First-principles data

Compound & Case & Functional & In-F distance [Å] & In-Br distance (center to ligand) [Å] & Br-In-Br angle [degrees] & Br-In-F angle [degrees] \\
\hline
gaseous InFBr2⁻ & doublet, anion of: dibromofluoroindium & ωB97X-D3(BJ) & 2.014 & 2.575 & 109 & 106 \\